Computed values

[DFT (PBEsol)] Co1 Ni3 Se4 (space group No. 215), -1.5% biaxial strain in the (110) plane: electronic density of states near the Fermi level (within about 0.2 eV) = 0.776 states/eV per atom, spin polarization near the Fermi level = 29.13 %, largest atomic spin magnetic moment = 0.969 Bohr magnetons, orbital magnetic moment of the most magnetic element = 0.036 Bohr magnetons, strain energy per atom = 1.999 meV per atom, half-trace of the in-plane stress tensor (compression negative) = -1.166 GPa
[DFT (LDA)] RuC (space group Immm): electronic density of states near the Fermi level (within about 0.2 eV) = 0.503 states/eV per atom, avg. Fermi velocity vF = 4.298 10⁵ m/s
[r2SCAN+SOC] 1T-niobium ditelluride (space group No. 164): electronic density of states near the Fermi level (within about 0.2 eV) = 0.648 states/eV per atom
[DFT (PBEsol)] Ni4 Ta3 (space group No. 139), -1% uniaxial strain along [100]: electronic density of states near the Fermi level (within about 0.2 eV) = 0.515 states/eV per atom, strain energy per atom = 0.682 meV per atom, uniaxial stress (tension positive) = -1.508 GPa
[optB88-vdW] Sc2CoRh3Sn2 (space group Fmmm): electronic density of states near the Fermi level (within about 0.2 eV) = 0.639 states/eV per atom
[rev-vdW-DF2] VOH3 (space group Aem2): electronic density of states near the Fermi level (within about 0.2 eV) = 0.235 states/eV per atom, spin polarization near the Fermi level = 99.80 %, largest atomic spin magnetic moment = 1.862 Bohr magnetons
[DFT (r2SCAN)] Pt1 V7 (space group No. 139): electronic density of states near the Fermi level (within about 0.2 eV) = 0.707 states/eV per atom
[DFT (PBEsol)] Al3 Cr1 (space group No. 139), +1% uniaxial strain along [001] (remark: not the ground state): electronic density of states near the Fermi level (within about 0.2 eV) = 0.464 states/eV per atom, spin polarization near the Fermi level = 15.89 %, largest atomic spin magnetic moment = 2.099 Bohr magnetons, magnetocrystalline anisotropy energy E_MCA (positive favors an easy axis) = 0.008 meV per atom, magnetocrystalline anisotropy constant K (K > 0 for an easy axis) = 0.092 MJ/m³, orbital magnetic moment of the most magnetic element = -0.006 Bohr magnetons
[MS0] Al1 In4 N3 Sb2 (space group No. 44): electronic density of states near the Fermi level (within about 0.2 eV) = 0.173 states/eV per atom
[DFT (PBEsol)] C4 Si1 Ta2 W1 (space group No. 156), +1.5% biaxial strain in the (0001) plane: electronic density of states near the Fermi level (within about 0.2 eV) = 0.502 states/eV per atom, strain energy per atom = 4.866 meV per atom, half-trace of the in-plane stress tensor (compression negative) = 4.244 GPa
[DFT (PBEsol)] CoIrHf3Si4 (space group Cm): electronic density of states near the Fermi level (within about 0.2 eV) = 0.523 states/eV per atom
[BLYP] RuPt2PdSi4 (space group Pm): electronic density of states near the Fermi level (within about 0.2 eV) = 0.262 states/eV per atom